{"compound": "Sc4GaTe3", "space_group": "No. 13", "method": "r2SCAN", "incompressibility [GPa]": 64}
{"compound": "MgPd6In5", "space_group": "No. 65", "method": "r2SCAN", "incompressibility [GPa]": 129}
{"compound": "TaMo", "space_group": "No. 65", "method": "r2SCAN", "incompressibility [GPa]": 235}
{"compound": "Cr2Rh3Ir3", "space_group": "No. 187", "method": "r2SCAN", "incompressibility [GPa]": 267}
{"compound": "La2InSbO7", "space_group": "No. 74", "method": "r2SCAN", "incompressibility [GPa]": 164}
{"compound": "YCuGa", "space_group": "No. 62", "method": "r2SCAN", "incompressibility [GPa]": 87}
{"compound": "YSc2HfP4", "space_group": "No. 10", "method": "r2SCAN", "incompressibility [GPa]": 110}
{"compound": "Ti6CrSb2", "space_group": "No. 189", "method": "r2SCAN", "incompressibility [GPa]": 109}
{"compound": "hcp Pr", "space_group": "P63/mmc", "measured": "Pr (dhcp, P63/mmc): bulk modulus 28.8 GPa (300 K)", "method": "r2SCAN", "incompressibility [GPa]": 22}
{"compound": "Ba6Y2Fe4O15", "space_group": "P2/c", "method": "r²SCAN+U", "incompressibility [GPa]": 93}
{"compound": "Zn4MnTe5", "space_group": "No. 82", "method": "r²SCAN+rVV10", "incompressibility [GPa]": 50}
{"compound": "Sc6Pt5", "space_group": "No. 71", "method": "r2SCAN", "incompressibility [GPa]": 125}
{"compound": "YAg2Ge2", "space_group": "No. 139", "method": "r2SCAN", "incompressibility [GPa]": 93}
{"compound": "C8H8Cl2CuN4O8", "space_group": "No. 15", "method": "r²SCAN+rVV10", "incompressibility [GPa]": 30}
{"compound": "inverse perovskite Sr3SnO", "method": "r²SCAN+rVV10", "incompressibility [GPa]": 51}
{"compound": "BiGaTe", "space_group": "No. 6", "method": "r²SCAN+rVV10", "incompressibility [GPa]": 22}